Computed values

* clean W(110) surface, C atom (bonded to H and 2 C, and to 2 W of the surface; one of 2 alike) of intact adsorbed aniline, coverage 0.88 per nm²: PBEsol ΔSCF on r2SCAN+rVV10 geometries (remark: not checked against measurements) C 1s binding energy shift vs. gaseous aniline (reference C bonded to H and 2 C, bond lengths to non-H atoms 1.39 and 1.39 Å) after adding the work function of the surface without the adsorbate -0.53 eV
* clean (100)-oriented TiN surface, C atom (bonded to 3 H and C; one of 3 alike) of intact adsorbed NEt3, coverage 0.86 per nm²: r2SCAN ΔSCF on r2SCAN+rVV10 geometries (remark: not checked against measurements; the hole is probably overscreened in this small cell) core-level C 1s binding-energy shift (relative to C bonded to 3 H and C in gaseous NEt3, after adding the adsorbate-free surface's work function) -1.29 eV, final-state (screening) part of the C 1s shift (relative to C bonded to 3 H and C in gaseous NEt3, after adding the adsorbate-free surface's work function) -2.18 eV
* O-covered Ir(111) (0.25 ML, fcc sites, 2×2), C atom (in C4H10AlO; bonded to 3 H and C; C-C 1.52 Å) of reacted AlMe2(OiPr) (split into C4H10AlO (on Ir and O) and CH3 (on O)), coverage 0.98 per nm²: RPBE ΔSCF on r2SCAN+rVV10 geometries (remark: not checked against measurements; other products may be lower) core-level C 1s binding-energy shift (relative to C bonded to 3 H and C in gaseous AlMe2(OiPr), after adding the adsorbate-free surface's work function) -0.52 eV
* amorphous InGaZnO4 with a surface OH density of 6.9 nm⁻², C atom (bonded to 2 C and N) of intact adsorbed aniline, coverage 0.86 per nm²: r2SCAN ΔSCF on r2SCAN+rVV10 geometries (remark: not checked against measurements; one small patch, and a learned potential made the glass; the surface is metastable, as it has a lower form) C 1s binding energy minus that of C attached to N and 2 C in gas-phase C₆H₅NH₂ -0.28 eV, initial-state part of the C 1s shift (relative to C bonded to N and 2 C in gaseous aniline) 0.88 eV, final-state (screening) part of the C 1s shift (relative to C bonded to N and 2 C in gaseous aniline) -1.16 eV